First-principles data

1. decomposition of adsorbed Si(CH3)3(OC(CF3)(CHC(CF3)(O))) to adsorbed Si(CH3)2(OC(CF3)(CHC(CF3)(O))) and adsorbed CH3 on Cu(111): RPBE//rev-vdW-DF2 (remark: the reactant is unbound in this method, so this means little) forward barrier Ea,fwd, referenced to the adsorbed reactant 2.09 eV
2. dissociative step O2* → 2 O* on the Ru(10-15) slab precovered to 1.2 dmpd nm⁻², 1.69 nm² cell, dmpd: 2,4-dimethylpentadienyl: rev-vdW-DF2 (remark: this method missed its lab check on clean surfaces' barriers; an adsorbed state may be short-lived; it may split as it lands) forward barrier Ea,fwd, referenced to the adsorbed reactant 0.02 eV
3. the reaction CH2OH* → HCHO* + H* on Al/Ru-terminated RuAl(110): RPBE//rev-vdW-DF2 forward barrier Ea,fwd, referenced to the adsorbed reactant 0.58 eV
4. the reaction B2* → 2 B* on Co/Si-terminated CoSi(100): r2SCAN+rVV10//rev-vdW-DF2 (remark: the same calculation in rev-vdW-DF2 missed its lab check; the surface itself rearranges; the saddle has no imaginary mode on a rigid slab; the slab's lower magnetic state isn't used; the top lies below the separated reactants or products) forward barrier Ea,fwd, referenced to the adsorbed reactant 1.71 eV
5. Ir(acac)3* -> Ir(CH3C(O)CC(CH3)O)(acac)2* + H* on Ir(211), B precoverage 2.2 per nm², 1.82 nm² cell, acac: acetylacetonate: RPBE//rev-vdW-DF2 forward barrier Ea,fwd, referenced to the adsorbed reactant 1.07 eV, ETS relative to the gas-phase reactant 1.02 eV
6. SiH3I* dissociation into SiH2I* + H* on ScSi(010) (Sc/Si termination, c < a < b setting): rev-vdW-DF2 (remark: this method missed its lab check; a pose with a barely broken bond is lower; the path may rise further; the barrier may be far too high, as the path may not begin at the reactant's lowest pose; it probably has a faster way to split; only an estimate, as no saddle converged) forward barrier Ea,fwd, referenced to the adsorbed reactant 1.19 eV
7. reaction W(CH3)* → W* + CH3* on Si-terminated tetragonal WSi2(112) precovered with 4.8 CH per nm², 1.24 nm² cell: RPBE//rev-vdW-DF2 (remark: the surface itself rearranges; only an estimate, as no saddle converged) forward barrier Ea,fwd, referenced to the adsorbed reactant 1.51 eV, transition-state energy relative to that on the clean surface, both referenced to the gas phase 1.06 eV
8. reaction NiO(iPr-dad)* → Ni(iPr-dad)* + O* on Ni(111), iPr-dad: 1,4-diisopropyl-1,4-diazabutadiene: r2SCAN+rVV10//rev-vdW-DF2 (remark: the same calculation in rev-vdW-DF2 missed its lab check; its magnetic state may differ from rev-vdW-DF2's; the saddle has no imaginary mode on a rigid slab; the top lies below the separated reactants or products) forward barrier Ea,fwd, referenced to the adsorbed reactant 0.36 eV
9. the reaction Ta(CH3O)4(NH3)* → Ta(CH3O)4(NH2)* + H* on N-terminated ε-TaN(10-11): rev-vdW-DF2 (remark: this method missed its lab check) forward barrier Ea,fwd, referenced to the adsorbed reactant 0.98 eV
10. loss of one H atom from adsorbed NH3 to the Rh(211) surface, leaving NH2* and H*, at a NH precoverage of 9.4 per nm², 1.07 nm² cell: r2SCAN+rVV10//rev-vdW-DF2 (remark: the same calculation in rev-vdW-DF2 missed its lab check on clean surfaces' barriers; the slab's lower magnetic state isn't used) forward barrier Ea,fwd, referenced to the adsorbed reactant 1.20 eV, reverse reaction barrier with respect to separately adsorbed products 1.40 eV, ETS relative to the gas-phase reactant 0.64 eV
11. step HCl* → Cl* + H* on the Si-terminated IrSi(011) surface, axes b < a < c, with a F precoverage of 12.7 nm⁻², 1.57 nm² cell: rev-vdW-DF2 (remark: this method missed its lab check on clean surfaces' barriers; the surface itself rearranges; the layer rearranges into a lower form than its reference; the layer has a lower arrangement that the search missed; counts from the reactant's rearranged layer; the search may have missed a lower arrangement of the layer; may include a further rebuilding of the surface; the layer is metastable; only an estimate, as no saddle converged; the top lies below the separated reactants or products) forward barrier Ea,fwd, referenced to the adsorbed reactant -0.04 eV
12. the reaction AlI3* → AlI2* + I* on Al/Co-terminated CoAl(110) precovered with 3.3 PF3 per nm², 0.91 nm² cell: optB88-vdW//rev-vdW-DF2 (remark: the same calculation in rev-vdW-DF2 missed its lab check on clean surfaces' barriers; an adsorbed state may be short-lived; the layer rearranges into a higher form than its reference, and a lower one may exist) forward barrier Ea,fwd, referenced to the adsorbed reactant 0.35 eV
13. the reaction Ni(CH2CHCH2)(Cp)* → Ni(CH2CHCH)(Cp)* + H* on Ni-terminated δ-Ni2Si(100) (axes b < a < c) precovered with 7.6 H per nm², 1.05 nm² cell: rev-vdW-DF2 (remark: this method missed its lab check on clean surfaces' barriers; the layer rearranges into a higher form than its reference, and a lower one may exist; an adsorbate's ring lies on the surface, and has nearly left its metal; the barrier may be too high, as the path starts above the reactants' lowest state) forward barrier Ea,fwd, referenced to the adsorbed reactant 0.99 eV
14. step in which adsorbed Cu(dmap)2 gives adsorbed Cu(CH3N(CH3)CH2CH(CH2)O)(dmap) and adsorbed H on Al-terminated θ-CuAl2(001) precovered by 2.7 C2H5 per square nanometre, 1.83 nm² cell, dmap: 1-dimethylamino-2-propoxide: RPBE//rev-vdW-DF2 (remark: the surface itself rearranges; an adsorbed state may be short-lived) forward barrier Ea,fwd, referenced to the adsorbed reactant 1.61 eV
15. Pt(111): AlH(acac)* -> AlH* + acac*, acac: acetylacetonate: optB88-vdW//rev-vdW-DF2 (remark: the same calculation in rev-vdW-DF2 missed its lab check; a pose with a barely broken bond is lower; DFT didn't follow the whole path) forward barrier Ea,fwd, referenced to the adsorbed reactant 1.43 eV
16. reaction Co(tmeda)(C2H4)Cl* → Co(tmeda)Cl* + C2H4* on Co(0001), tmeda: tetramethylethylenediamine: r2SCAN+rVV10//rev-vdW-DF2 (remark: the same calculation in rev-vdW-DF2 missed its lab check; a bond is so stretched that an adsorbate may be little more than its pieces; its magnetic state may differ from rev-vdW-DF2's; only an estimate, as no saddle converged; the top lies below the separated reactants or products) forward barrier Ea,fwd, referenced to the adsorbed reactant -0.12 eV